Simulation summary

r2SCAN+rVV10 run on Pb4KS5 in C2/m, (31-2) surface finished: ionization energy = 4.64 eV
r2SCAN, harmonic run on Pt7ScCa2P3 in I-4m2, element: P finished: root-mean-square displacement of P along one axis at 298 K by r2SCAN = 0.07 Å